When CaAlSiO4(OH) (P212121) is calculated with r2SCAN, the n(Al 3p) per atom summed over filled states is 0.7, the mean energy of the filled aluminum 3p states measured from the valence band edge is -4.36 eV, the n(H 1s) per atom summed over filled states is 0.4, the mean energy of the filled hydrogen 1s states measured from the valence band edge is -6.64 eV, the n(Si 3p) per atom summed over filled states is 0.9 and the mean energy of the filled silicon 3p states measured from the valence band edge is -3.96 eV.
When TiVC2 (R-3m) is calculated with r2SCAN, the n(Ti 3d) per atom summed over filled states is 2.8, the n(V 3d) per atom summed over filled states is 3.7, the mean energy of the filled vanadium 3d states measured from the Fermi level is -3.62 eV, the n(C 2p) per atom summed over filled states is 3.3 and the mean energy of the filled carbon 2p states measured from the Fermi level is -3.98 eV.